First-principles data

NH-terminated TiN(111) (a full NH monolayer on the sites of the next N layer), reaction N-H* + MoO2Cl2 → N-MoOCl2(OH)*, 0.93 nm² cell, gas at 10 Pa; transition-state theory on optB88-vdW//r2SCAN+rVV10 (remark: r2SCAN+rVV10 missed its lab check on sticking probabilities; crowded by its periodic images; the adsorbed molecule is an ion); Arrhenius activation energy of the reaction from the adsorbed state at 250 °C: 0.79 eV; log10 of the first-order rate constant for reaction of the adsorbed species, in s⁻¹, at 250 °C: 4.4; log10 of the one-way (forward) rate per site in s⁻¹ at 250 °C, with no reverse reaction: 1.9